DFT results

Q: What does transition-state theory on ωB97M-V//r²SCAN+rVV10 give for dichlorobis(cyclopentadienyl)hafnium adsorbed on AlN(0001), with NH2 on three in four of the top Al atoms and NH3 on the rest (1.00 nm² cell, gas at 10 Pa) (remark: not checked against measurements; the polar slab has an unscreened field)?
A: The log10 of the equilibrium fractional coverage by the intact molecule, ignoring reactions (250 °C) is -6.1.

Q: What does r²SCAN+rVV10 give for the reaction SiMe3(NMe2) → SiMe3* + NMe2* (dissociative adsorption) on bare α-quartz SiO2(0001), closed by siloxane bridges (1.44 nm² cell) (remark: may be largely strain)?
A: The zero-point correction to the reaction energy (from the separated reactants to the product) is -0.02 eV.

Task: estimate the rev-vdW-DF2 result for H₂O_ads + I_ads → HI_ads + OH_ads on the Si termination of hexagonal MoSi₂(101̄1) (remark: this method missed its lab check; the surface itself rearranges).
Answer: activation barrier from the separately adsorbed reactants 0.75 eV

Q: What does binary-encounter-Bethe (BEB) theory on Hartree-Fock orbitals with an ωB97M-V threshold give for gaseous ZnCl2(PMe3) (name: dichloro(trimethylphosphine)zinc) (remark: not checked against measurements)?
A: The electron-impact ionization rate coefficient (Maxwellian electrons, kT = 2 eV) is 4.5e-16 m³/s, the electron-impact ionization rate coefficient (Maxwellian electrons, kT = 3 eV) is 3.8e-15 m³/s, the electron-impact ionization rate coefficient (Maxwellian electrons, kT = 5 eV) is 2.6e-14 m³/s and the electron-impact ionization rate coefficient (Maxwellian electrons, kT = 10 eV) is 1.4e-13 m³/s.

Task: estimate the r²SCAN+rVV10 result for GaN(101̄0) (initially clean) + 6.1 HF(ads) per nm² (0.99 nm² cell) (remark: from a provisional projection).
Answer: mean ICOHP of the intact back bonds to Ga before the modification (surface N bonded to 1 H of the added atoms) -7.05 eV and mean ICOHP of the intact back bonds to Ga after the modification (surface N bonded to 1 H of the added atoms) -5.64 eV

Q: What does CCSD(T)//ωB97X-D3(BJ) give for the gas-phase dissociative ionization e⁻ + MgH(NMe2) → MgH⁺ + NMe2 + 2 e⁻ (remark: not checked against measurements)?
A: The thermochemical threshold energy at 0 K is 9.94 eV.

Task: estimate the r²SCAN+rVV10 result for perovskite CaZrO3 ((001) film at -3% biaxial strain, space group P21/m) (remark: not checked against measurements).
Answer: mean bond length of Ca 2.397 Å, shortest bond of Ca 2.267 Å, effective coordination number of Ca 6.3, largest displacement of Ca from its ideal site 0.33 Å, mean bond length of Zr 2.077 Å and shortest bond of Zr 2.050 Å

Q: What does ωB97X-D3(BJ) give for gaseous MoBr2(CO) (name: dibromo(carbonyl)molybdenum)?
A: The Hirshfeld charge on the Mo atom is 0.47 e, the Hirshfeld charge on each Br atom is -0.26 e, the Hirshfeld charge on the carbonyl ligand is 0.06 e, the Hirshfeld spin population on the Mo atom is 3.24, the Hirshfeld spin population on each Br atom is 0.18 and the Hirshfeld spin population on the carbonyl ligand is 0.40.

Q: What does r2SCAN meta-GGA give for WRh3 [P63/mmc] (remark: not checked against measurements)?
A: The product ρλ of resistivity and mean free path (constant mean free path, along a) is 11.6 ×10⁻¹⁶ Ω m², the product ρλ of resistivity and mean free path (constant mean free path, along c) is 8.23 ×10⁻¹⁶ Ω m² and the product ρλ of resistivity and mean free path (constant mean free path, averaged over directions) is 10.2 ×10⁻¹⁶ Ω m².

Task: estimate the PBEsol on HSE06 geometries result for a tin substitutional on hafnium in monoclinic HfO₂ (charge -1, spin 1/2, about C1 symmetry, nucleus: O with 3 Hf at 2.09 to 2.21 Å and 1 Sn at 2.36 Å, 2.36 Å from the atom with the most spin) (remark: this charge is never the stable one).
Answer: isotropic ¹⁷O hyperfine coupling a -52.0 MHz, axial ¹⁷O hyperfine coupling b (A∥ = a + 2b) -5.64 MHz, quadrupole coupling eQVzz/h of ¹⁷O -1.50 MHz and net spin on the atom (in its Voronoi cell) 0.054 electrons

Q: What does LAK on r²SCAN geometries give for B-doped 3C-SiC (F-43m, 4.5×10²⁰ cm⁻³, 0.926% of Si sites substituted) (periodic array of neutral dopants, at the undoped r2SCAN lattice, no spin-orbit coupling) (remark: the same calculation in HSE06 missed its lab check)?
A: The calculated change in the band gap (undoped host with as many holes in jellium) is 0.012 eV, the optical effective mass (undoped host with as many holes in jellium) is 0.687 m_e and the unscreened plasma energy (undoped host with as many holes in jellium) is 0.948 eV.

Q: What does PBE0-D3(BJ) give for gaseous TiHF3?
A: The Ti-H distance (centre to ligand) is 1.673 Å, the Ti-F distance (centre to ligand) is 1.740 Å, the intrinsic atomic orbital charge on the central Ti is 1.61 e and the Bader charge on the central Ti is 2.30 e.